Simulation summary

Compound  Space group  System  Theory  Configuration-coordinate difference ΔQ between the q = +2 and q = +1 equilibrium geometries [amu^½ Å]  Peak atomic displacement for the +2/+1 charge-state pair [Å]
3C-carborundum  F-43m  Vac_C defect, total spin moment of 0 μB in the +2 charge state and 1 μB in the +1 charge state  DFT-r2SCAN  1.56  0.12